Relaxed structures from a DFT study of atomic Al adsorbed on Al/Co-terminated CoAl(110) precovered with 6.6 O per nm²

They can include metastable forms and reference structures, such as a clean host or a free molecule. Learned potentials proposed many of the starting structures, and made any amorphous part.

A slab (Al32Co32O6), relaxed in rev-vdW-DF2 with the first 32 atoms held:
70
Lattice="9.8332 0 0 -3.2777 9.2708 0 0 0 22.5" pbc="T T F"
Al 0 0 6
Co 2.458 0 6
Al 4.917 0 6
Co 7.375 0 6
Co -0.819 2.318 6
Al 1.639 2.318 6
Co 4.097 2.318 6
Al 6.555 2.318 6
Al -1.639 4.635 6
Co 0.819 4.635 6
Al 3.278 4.635 6
Co 5.736 4.635 6
Co -2.458 6.953 6
Al 0 6.953 6
Co 2.458 6.953 6
Al 4.917 6.953 6
Co 0.819 1.159 8.007
Al 3.278 1.159 8.007
Co 5.736 1.159 8.007
Al 8.194 1.159 8.007
Al 0 3.477 8.007
Co 2.458 3.477 8.007
Al 4.917 3.477 8.007
Co 7.375 3.477 8.007
Co -0.819 5.794 8.007
Al 1.639 5.794 8.007
Co 4.097 5.794 8.007
Al 6.555 5.794 8.007
Al -1.639 8.112 8.007
Co 0.819 8.112 8.007
Al 3.278 8.112 8.007
Co 5.736 8.112 8.007
Al 3.285 4.632 9.947
Co 2.463 0.001 10.046
Al 4.909 0.004 9.981
Co -0.81 2.308 10.01
Al 1.653 2.324 9.999
Al 6.57 2.321 10.006
Al -1.638 4.631 10.001
Co 0.813 4.655 9.992
Al 4.92 6.94 9.991
Co 7.367 6.947 10.05
Al -0.018 6.955 9.992
Co 2.445 6.971 10.007
Al -3.27 9.263 9.998
Co 4.083 9.261 10.012
Co 4.108 2.317 10.054
Co 5.751 4.625 10.061
Co 4.074 5.723 11.827
Co 5.715 1.15 11.852
Co 0.768 1.213 11.897
Co 7.473 3.426 11.913
Co 2.455 3.598 11.857
Co -0.762 5.754 11.896
Co 0.842 8.101 11.853
Co 5.708 8.099 11.871
Al 8.19 1.185 12.135
Al 0.035 3.483 12.072
Al 1.617 5.765 12.192
Al -1.649 8.123 12.242
Al 3.301 8.094 12.248
Al 3.23 1.21 12.273
Al 6.497 5.808 12.418
Al 4.885 3.52 12.508
O 1.981 7.263 13.15
O 1.949 0.346 13.187
O 4.601 1.891 13.21
O 6.365 4.212 13.24
O -1.909 6.611 13.174
O 4.561 9.003 13.159

A slab (Al32Co32O6), relaxed in rev-vdW-DF2 with the first 32 atoms held:
70
Lattice="9.8332 0 0 -3.2777 9.2708 0 0 0 22.5" pbc="T T F"
Al 0 0 6
Co 2.458 0 6
Al 4.917 0 6
Co 7.375 0 6
Co -0.819 2.318 6
Al 1.639 2.318 6
Co 4.097 2.318 6
Al 6.555 2.318 6
Al -1.639 4.635 6
Co 0.819 4.635 6
Al 3.278 4.635 6
Co 5.736 4.635 6
Co -2.458 6.953 6
Al 0 6.953 6
Co 2.458 6.953 6
Al 4.917 6.953 6
Co 0.819 1.159 8.007
Al 3.278 1.159 8.007
Co 5.736 1.159 8.007
Al 8.194 1.159 8.007
Al 0 3.477 8.007
Co 2.458 3.477 8.007
Al 4.917 3.477 8.007
Co 7.375 3.477 8.007
Co -0.819 5.794 8.007
Al 1.639 5.794 8.007
Co 4.097 5.794 8.007
Al 6.555 5.794 8.007
Al -1.639 8.112 8.007
Co 0.819 8.112 8.007
Al 3.278 8.112 8.007
Co 5.736 8.112 8.007
Al 1.655 2.306 9.972
Al 6.567 2.322 9.991
Co 9 2.326 9.993
Co 0.807 4.645 9.993
Al 3.287 4.614 9.983
Al 8.189 4.639 9.997
Al 0 6.941 9.991
Al 4.936 6.94 10.019
Co 2.461 6.96 10.012
Al -3.255 9.27 9.983
Al 1.655 9.259 9.979
Co 4.091 9.266 10.012
Co 4.11 2.304 10.052
Co 5.731 4.632 10.053
Co -2.456 6.959 10.053
Co -0.802 9.263 10.052
Co 5.694 1.18 11.843
Co 0.785 8.144 11.843
Co 0.747 1.252 11.855
Co 2.346 3.514 11.855
Co 7.413 3.456 11.901
Co -0.788 5.765 11.901
Co 4.008 5.788 11.878
Co 5.712 8.199 11.878
Al -0.029 3.497 12.108
Al 8.169 1.234 12.155
Al 1.56 5.794 12.155
Al 6.464 5.859 12.322
Al 3.219 8.153 12.277
Al 4.816 3.538 12.373
Al -1.731 8.186 12.373
Al 3.137 1.259 12.47
O 4.623 1.952 13.194
O 6.246 4.284 13.16
O -1.956 6.589 13.16
O 2.815 6.628 13.153
O -0.299 8.897 13.194
O 4.523 9.043 13.153

A slab (Al32Co32O6), relaxed in rev-vdW-DF2 with the first 32 atoms held:
70
Lattice="9.8332 0 0 -3.2777 9.2708 0 0 0 22.5" pbc="T T F"
Al 0 0 6
Co 2.458 0 6
Al 4.917 0 6
Co 7.375 0 6
Co -0.819 2.318 6
Al 1.639 2.318 6
Co 4.097 2.318 6
Al 6.555 2.318 6
Al -1.639 4.635 6
Co 0.819 4.635 6
Al 3.278 4.635 6
Co 5.736 4.635 6
Co -2.458 6.953 6
Al 0 6.953 6
Co 2.458 6.953 6
Al 4.917 6.953 6
Co 0.819 1.159 8.007
Al 3.278 1.159 8.007
Co 5.736 1.159 8.007
Al 8.194 1.159 8.007
Al 0 3.477 8.007
Co 2.458 3.477 8.007
Al 4.917 3.477 8.007
Co 7.375 3.477 8.007
Co -0.819 5.794 8.007
Al 1.639 5.794 8.007
Co 4.097 5.794 8.007
Al 6.555 5.794 8.007
Al -1.639 8.112 8.007
Co 0.819 8.112 8.007
Al 3.278 8.112 8.007
Co 5.736 8.112 8.007
Al 0.003 0.005 9.983
Al 1.633 2.322 9.988
Co 4.087 2.33 10.002
Al 6.552 2.313 9.983
Co 9.01 2.321 10.044
Al -1.638 4.634 9.994
Co 0.813 4.641 10.045
Al 3.266 4.633 9.992
Co 5.744 4.638 10.024
Co 2.464 6.948 10.045
Al 0.011 6.955 9.992
Al 4.915 6.955 9.994
Co 7.366 6.951 10.024
Co -0.81 9.259 10.002
Al 1.644 9.267 9.988
Co 4.1 9.268 10.043
Co 0.887 1.107 11.858
Co 5.667 1.212 11.858
Co 2.509 3.42 11.899
Co 7.382 3.447 11.867
Co -0.835 5.819 11.861
Co 4.111 5.77 11.861
Co 5.728 8.142 11.867
Co 0.767 8.168 11.899
Al 3.277 1.159 12.105
Al 4.92 3.431 12.175
Al 6.555 5.795 12.239
Al -1.644 8.158 12.175
Al 8.194 1.159 12.271
Al 0.031 3.483 12.259
Al 1.638 5.794 12.257
Al 3.246 8.106 12.258
O 5.253 4.933 13.148
O -1.976 6.657 13.148
O 8.573 2.652 13.192
O 1.342 4.286 13.193
O 1.935 7.303 13.193
O 4.536 8.938 13.191

A slab (Al32Co32O6), relaxed in rev-vdW-DF2 with the first 32 atoms held:
70
Lattice="9.8332 0 0 -3.2777 9.2708 0 0 0 22.5" pbc="T T F"
Al 0 0 6
Co 2.458 0 6
Al 4.917 0 6
Co 7.375 0 6
Co -0.819 2.318 6
Al 1.639 2.318 6
Co 4.097 2.318 6
Al 6.555 2.318 6
Al -1.639 4.635 6
Co 0.819 4.635 6
Al 3.278 4.635 6
Co 5.736 4.635 6
Co -2.458 6.953 6
Al 0 6.953 6
Co 2.458 6.953 6
Al 4.917 6.953 6
Co 0.819 1.159 8.007
Al 3.278 1.159 8.007
Co 5.736 1.159 8.007
Al 8.194 1.159 8.007
Al 0 3.477 8.007
Co 2.458 3.477 8.007
Al 4.917 3.477 8.007
Co 7.375 3.477 8.007
Co -0.819 5.794 8.007
Al 1.639 5.794 8.007
Co 4.097 5.794 8.007
Al 6.555 5.794 8.007
Al -1.639 8.112 8.007
Co 0.819 8.112 8.007
Al 3.278 8.112 8.007
Co 5.736 8.112 8.007
Al 0.004 0.018 9.994
Co 2.458 0 10.032
Co 7.375 0 9.966
Al 1.639 2.318 9.989
Co 4.118 2.301 10.046
Al 6.555 2.318 10.006
Co 8.992 2.334 10.046
Co 0.819 4.635 10.032
Al 3.274 4.617 9.994
Co 5.736 4.635 9.966
Al -1.635 4.654 9.995
Co 2.479 6.937 10.046
Al 0 6.953 9.989
Al 4.917 6.953 10.005
Co 7.354 6.969 10.046
Al 1.635 9.252 9.995
Co 5.848 1.031 11.872
Co 0.863 1.16 11.894
Co 2.415 3.475 11.894
Co 7.263 3.604 11.873
Co 4.209 5.668 11.872
Co -0.776 5.796 11.894
Co 0.776 8.111 11.894
Co 5.624 8.239 11.872
Al 3.293 1.07 12.204
Al -0.015 3.566 12.206
Al 1.654 5.705 12.206
Al -1.654 8.201 12.205
Al 8.239 1.419 12.267
Al 4.872 3.216 12.268
Al 6.601 6.055 12.269
Al 3.233 7.85 12.27
O 7.374 0.001 12.925
O 5.736 4.636 12.925
O -0.236 2.083 13.225
O 3.514 2.552 13.225
O -1.874 6.718 13.226
O 1.874 7.189 13.226

A slab (Al33Co32O6), relaxed in rev-vdW-DF2 with the first 32 atoms held:
71
Lattice="9.8332 0 0 -3.2777 9.2708 0 0 0 20" pbc="T T F"
Al 0 0 6
Co 2.458 0 6
Al 4.917 0 6
Co 7.375 0 6
Co -0.819 2.318 6
Al 1.639 2.318 6
Co 4.097 2.318 6
Al 6.555 2.318 6
Al -1.639 4.635 6
Co 0.819 4.635 6
Al 3.278 4.635 6
Co 5.736 4.635 6
Co -2.458 6.953 6
Al 0 6.953 6
Co 2.458 6.953 6
Al 4.917 6.953 6
Co 0.819 1.159 8.007
Al 3.278 1.159 8.007
Co 5.736 1.159 8.007
Al 8.194 1.159 8.007
Al 0 3.477 8.007
Co 2.458 3.477 8.007
Al 4.917 3.477 8.007
Co 7.375 3.477 8.007
Co -0.819 5.794 8.007
Al 1.639 5.794 8.007
Co 4.097 5.794 8.007
Al 6.555 5.794 8.007
Al -1.639 8.112 8.007
Co 0.819 8.112 8.007
Al 3.278 8.112 8.007
Co 5.736 8.112 8.007
Al -1.632 4.644 9.926
Co 2.445 0.003 10.035
Al 4.906 0.001 9.989
Co 7.386 0.01 10.019
Co -0.812 2.301 10.026
Al 1.65 2.312 9.982
Al 6.557 2.323 9.993
Co 0.827 4.624 10.016
Al 3.284 4.637 9.978
Al -0.019 6.955 10.017
Co 2.441 6.959 10.036
Al 4.904 6.955 10
Co 7.362 6.961 10.045
Al 6.556 9.265 9.984
Co 4.1 2.312 10.058
Co 5.73 4.657 10.056
Co 7.396 3.612 11.806
Co 0.792 1.18 11.852
Co 5.717 1.157 11.878
Co 2.36 3.565 11.859
Co -0.865 5.673 11.862
Co 3.952 5.853 11.886
Co 0.842 8.117 11.912
Co 5.741 8.111 11.859
Al 5.003 3.436 12.163
Al 1.54 5.83 12.164
Al 3.267 8.091 12.161
Al 8.155 1.22 12.262
Al 3.265 1.267 12.271
Al 0.003 3.511 12.26
Al -1.617 8.061 12.271
Al 6.446 5.728 12.485
O 6.893 0.295 13.157
O -0.334 1.989 13.189
O 6.867 7.314 13.21
O -0.384 9.024 13.171
O 3.614 2.784 13.331
O 5.021 4.936 13.401
Al 3.309 4.516 13.99

A slab (Al33Co32O6), relaxed in rev-vdW-DF2 with the first 32 atoms held:
71
Lattice="9.8332 0 0 -3.2777 9.2708 0 0 0 20" pbc="T T F"
Al 0 0 6
Co 2.458 0 6
Al 4.917 0 6
Co 7.375 0 6
Co -0.819 2.318 6
Al 1.639 2.318 6
Co 4.097 2.318 6
Al 6.555 2.318 6
Al -1.639 4.635 6
Co 0.819 4.635 6
Al 3.278 4.635 6
Co 5.736 4.635 6
Co -2.458 6.953 6
Al 0 6.953 6
Co 2.458 6.953 6
Al 4.917 6.953 6
Co 0.819 1.159 8.007
Al 3.278 1.159 8.007
Co 5.736 1.159 8.007
Al 8.194 1.159 8.007
Al 0 3.477 8.007
Co 2.458 3.477 8.007
Al 4.917 3.477 8.007
Co 7.375 3.477 8.007
Co -0.819 5.794 8.007
Al 1.639 5.794 8.007
Co 4.097 5.794 8.007
Al 6.555 5.794 8.007
Al -1.639 8.112 8.007
Co 0.819 8.112 8.007
Al 3.278 8.112 8.007
Co 5.736 8.112 8.007
Co 2.447 0.002 10.011
Al 9.824 0.006 9.982
Al 1.646 2.307 9.982
Co 4.103 2.324 10.015
Al 6.565 2.311 10.009
Al -1.618 4.639 9.978
Co 0.844 4.626 10.047
Al 3.296 4.622 9.992
Co 5.733 4.628 10.015
Al 0.021 6.939 9.981
Co 2.476 6.933 10.047
Al 4.929 6.95 9.982
Co 7.369 6.963 10.011
Al 1.642 9.25 9.978
Co -0.81 2.334 10.059
Co 4.085 9.256 10.059
Co 0.902 1.086 11.873
Co 5.686 1.109 11.883
Co 2.426 3.476 11.852
Co 7.405 3.541 11.882
Co -0.858 5.847 11.857
Co 4.087 5.825 11.852
Co 0.758 8.13 11.857
Co 5.832 8.058 11.873
Al 8.096 1.229 12.126
Al 3.237 1.131 12.178
Al 6.568 5.842 12.177
Al -1.606 8.089 12.199
Al 4.879 3.503 12.267
Al -0.069 3.418 12.381
Al 1.555 5.854 12.421
Al 3.311 8.197 12.383
O 4.504 1.972 13.152
O 1.303 4.243 13.196
O 6.197 4.367 13.152
O 2.991 6.628 13.197
O -0.361 1.827 13.334
O 4.715 9.002 13.334
Al 9.701 0.095 13.993

A slab (Al33Co32O6), relaxed in rev-vdW-DF2 with the first 32 atoms held:
71
Lattice="9.8332 0 0 -3.2777 9.2708 0 0 0 20" pbc="T T F"
Al 0 0 6
Co 2.458 0 6
Al 4.917 0 6
Co 7.375 0 6
Co -0.819 2.318 6
Al 1.639 2.318 6
Co 4.097 2.318 6
Al 6.555 2.318 6
Al -1.639 4.635 6
Co 0.819 4.635 6
Al 3.278 4.635 6
Co 5.736 4.635 6
Co -2.458 6.953 6
Al 0 6.953 6
Co 2.458 6.953 6
Al 4.917 6.953 6
Co 0.819 1.159 8.007
Al 3.278 1.159 8.007
Co 5.736 1.159 8.007
Al 8.194 1.159 8.007
Al 0 3.477 8.007
Co 2.458 3.477 8.007
Al 4.917 3.477 8.007
Co 7.375 3.477 8.007
Co -0.819 5.794 8.007
Al 1.639 5.794 8.007
Co 4.097 5.794 8.007
Al 6.555 5.794 8.007
Al -1.639 8.112 8.007
Co 0.819 8.112 8.007
Al 3.278 8.112 8.007
Co 5.736 8.112 8.007
Al 6.553 2.319 9.9
Al 0.001 0 10.032
Co 2.467 0.012 10.031
Al 4.924 0.013 10
Co 7.388 0 10.044
Co -0.815 2.306 10.044
Al 1.627 2.314 9.976
Co 4.087 2.346 10.018
Al 3.261 4.648 10.006
Co 5.706 4.636 10.018
Al 8.185 4.625 10
Co 7.366 6.941 10.031
Al 0.003 6.951 9.985
Al 4.916 6.965 9.976
Co 0.801 4.618 10.054
Co 2.469 6.976 10.054
Co 5.828 1.282 11.8
Co 7.29 3.349 11.8
Co 0.907 1.168 11.909
Co 2.41 3.445 11.867
Co -0.917 5.875 11.896
Co 4.11 5.851 11.866
Co 5.756 8.027 11.909
Co 0.711 8.177 11.896
Al 1.711 5.743 12.095
Al -1.683 8.143 12.12
Al 3.352 1.139 12.187
Al 6.599 5.731 12.187
Al -0.091 3.573 12.331
Al 3.156 8.165 12.33
Al 8.212 1.148 12.494
Al 4.91 3.482 12.453
O -0.211 2.006 13.226
O 3.504 2.639 13.2
O 5.235 5.089 13.2
O 4.593 8.804 13.224
O 0.388 5.096 13.337
O 1.88 7.206 13.337
Al 0.167 6.835 14.024

A slab (Al32Co32O6), relaxed in rev-vdW-DF2 with the first 32 atoms held:
70
Lattice="9.8332 0 0 -3.2777 9.2708 0 0 0 20" pbc="T T F"
Al 0 0 6
Co 2.458 0 6
Al 4.917 0 6
Co 7.375 0 6
Co -0.819 2.318 6
Al 1.639 2.318 6
Co 4.097 2.318 6
Al 6.555 2.318 6
Al -1.639 4.635 6
Co 0.819 4.635 6
Al 3.278 4.635 6
Co 5.736 4.635 6
Co -2.458 6.953 6
Al 0 6.953 6
Co 2.458 6.953 6
Al 4.917 6.953 6
Co 0.819 1.159 8.007
Al 3.278 1.159 8.007
Co 5.736 1.159 8.007
Al 8.194 1.159 8.007
Al 0 3.477 8.007
Co 2.458 3.477 8.007
Al 4.917 3.477 8.007
Co 7.375 3.477 8.007
Co -0.819 5.794 8.007
Al 1.639 5.794 8.007
Co 4.097 5.794 8.007
Al 6.555 5.794 8.007
Al -1.639 8.112 8.007
Co 0.819 8.112 8.007
Al 3.278 8.112 8.007
Co 5.736 8.112 8.007
Co 2.446 0.009 9.994
Al 9.828 0.003 9.997
Al 1.639 2.305 9.992
Co 4.1 2.325 10.012
Al 6.575 2.304 10.019
Al -1.616 4.634 9.983
Al 3.294 4.624 9.979
Co 5.73 4.63 10.012
Al 0.017 6.941 9.973
Al 4.929 6.957 9.992
Co 7.362 6.961 9.994
Al 1.648 9.25 9.983
Co -0.817 2.323 10.053
Co 0.837 4.627 10.051
Co 2.472 6.94 10.051
Co 4.092 9.267 10.053
Co 2.424 3.51 11.843
Co 4.055 5.816 11.843
Co 0.851 1.129 11.901
Co 5.647 1.151 11.878
Co 7.352 3.563 11.878
Co -0.894 5.886 11.855
Co 5.775 8.093 11.901
Co 0.709 8.152 11.854
Al -1.667 8.132 12.109
Al 3.199 1.159 12.155
Al 6.528 5.869 12.155
Al 8.103 1.223 12.324
Al 4.859 3.517 12.275
Al -0.091 3.55 12.373
Al 3.18 8.174 12.375
Al 1.498 5.895 12.467
O -0.317 1.954 13.161
O 4.455 1.992 13.153
O 1.339 4.263 13.193
O 6.162 4.407 13.153
O 2.983 6.588 13.194
O 4.61 8.918 13.162
